Computed values

At the r²SCAN level, an H atom (of a hydroxyl; nearest O at 1.002 and 1.68 Å; its O has Ga at 1.88 Å (which has 5 O), Zn at 1.96 Å (4 O)) at interstitial H (charge +1; as a hydroxyl; nearest metals Zn at 2.3 Å, Ga at 2.3 Å, Zn at 2.8 Å, Ga at 2.9 Å and Ga at 3.0 Å) in amorphous In-Ga-Zn oxide (In:Ga:Zn = 1:3:2) (remark: such values missed their lab check, which had only other elements; a learned potential made the glass; includes a lasting rearrangement of the glass) shows a C_Q(²H) of 0.189 MHz and an electric field gradient asymmetry parameter of 0.12.

At the PBEsol ΔSCF on r2SCAN geometries level, K at an interstitial site neighboring Zr incorporated on the Si sublattice in α-quartz silica (charge +1, atom: Zr with 4 O at 1.93 to 1.96 Å, part of the defect) (remark: such values missed their lab check, which had only other elements) shows a Zr 3d core-level binding energy shift relative to substitutional Zr on the Si site in charge state 0 of 0.99 eV.

According to ωB97M-V//ωB97X-D3(BJ), the gas-phase protolysis B(CH3)2(OH) + H2O → B(CH3)(OH)2 + CH4 has a quantum tunnelling correction factor at 100 °C from the Eckart model for the highest transition state of 5, a quantum tunnelling correction factor at 200 °C from the Eckart model for the highest transition state of 2.4, a quantum tunnelling correction factor at 300 °C from the Eckart model for the highest transition state of 1.8 and a quantum tunnelling correction factor at 400 °C from the Eckart model for the highest transition state of 1.5.

According to PBEsol ΔSCF on r2SCAN+rVV10 geometries, an S atom (bonded to Si and Ti of the surface) of reacted SO2 (split into 2 × O (on Si and Ti) and S (on Si and Ti)) on pristine (001) facet of C54-type TiSi2 (coverage 0.64 × 10¹⁴ cm⁻²) (remark: not checked against measurements; the thin slab distorts; the surface is metastable, as it has a lower form; other products may be lower) has a shift in S 2p3/2 core ionisation energy (binding energy plus adsorbate-free surface work function) relative to sulfur attached to 2 O in SO2 gas of -9.78 eV.

At the DD-PBE0 on HSE06 geometries level, Zn on a lattice site in diamond (carbon) (charge -1, spin 1/2, about C3v symmetry, nucleus: C with 4 C at 1.49 to 1.56 Å, 1.49 Å from the atom with the most spin, mean of 3 alike) shows an isotropic ¹³C hyperfine coupling constant of -14.7 MHz, an axial component b of the carbon-13 hyperfine tensor (A∥ = a + 2b) of 1.50 MHz and a spin density integrated over the atom's Voronoi cell of 0.003 electrons.

At the r2SCAN-D4//ωB97X-D3(BJ) level, the gas-phase abstraction Pt(MeCp)(CH3)3 + Br → Pt(cyclo[C(CH2)CHCHCHCH])(CH3)3 + HBr (remark: the same calculation in ωB97M-V missed its lab check on transition metals' reaction enthalpies) shows a ΔH_rxn at 298 K of -4.2 kJ mol⁻¹.

At the r2SCAN with HSE06 band edges level, C at an interstitial site in ferroelectric lithium tantalate (each chemical potential set to the energy per atom of the pure element) (remark: a lower state may be missing; not checked against measurements) shows a formation energy ΔEf with the Fermi level at the center of the bandgap of 0.82 eV.

At the HSE06 level, a Si atom (bonded to 1 H at 1.58 Å and 3 Si at 2.33 to 2.34 Å; bonded to the added H; 7.2 Å into the Si0.5Ge0.5 from the Si0.5Ge0.5/SiO2 interface at the channel's upper face) at interstitial H (charge +1; 8.1 Å into the Si0.5Ge0.5 from the Si0.5Ge0.5/SiO2 interface at the channel's lower face) in a stack of HfO2/SiO2 gate stack on Si0.5Ge0.5(001) biaxially strained to Si (remark: one small model of the interface; the alloy is an ordered stand-in; includes a wider rearrangement of the stack; atoms move off their sites) shows a ground-state intrinsic atomic orbital charge q_IAO of Si of 0.20 e.

At the r2SCAN+rVV10 level, the reaction O-H* + ZnEt2 → O-ZnEt* + C2H6 (first ligand exchange) on germanium (100)-(2×1) surface passivated with one OH and one H per dimer, OH groups in a line on one side of the dimer row (lateral cell area of 1.28 nm²) shows a new Zn-O bond length in the product of 1.82 Å.

According to PBE0-D3(BJ)/SMD//B3LYP-D4, HBr-mediated Al–Sb bond scission in the AlSb model cluster AlCl2(H2O)-SbH2 in water (3 more waters included explicitly, 1 mol dm⁻³ etchant with its components already associated, proceeds directly with no adduct) (remark: this method missed its lab check; the change with temperature is unreliable; the metal has fewer neighbors than in many solids, so may react far more easily than its film; the metal may hold too few waters; ωB97M-V's barriers on metals are below measured ones) has a log10 of the Eyring rate constant per bond (s⁻¹) at 80 °C and 1 M preassociated etchant of 5.5.

At the GGA-PBEsol level, the band of the antisymmetric W-C stretch of C bonded to O and W (one mode per cell) at the reacting site after the step W(CO)6 → W(CO)5* + CO* on bare Mo(110) surface (A_cell = 1.1 nm²) (remark: not checked against measurements; the product may have lower forms) shows an infrared intensity per cell for polarization perpendicular to the surface of 0.6 km/mol.

According to r2SCAN+rVV10//rev-vdW-DF2, the reaction Ru(C2H5)Cp(CO)2* → Ru(C2H5)(CO)2* + (Cp)* on Ru(0001) precovered with 1.9 (Cp) per nm² (lateral cell area: 1.59 nm²) (remark: the same calculation in rev-vdW-DF2 missed its lab check on clean surfaces' barriers; DFT didn't follow the whole path; the clean surface's value is doubtful; it binds differently on the clean surface) has a transition-state energy relative to that on the clean surface, both referenced to the gas phase of 0.26 eV.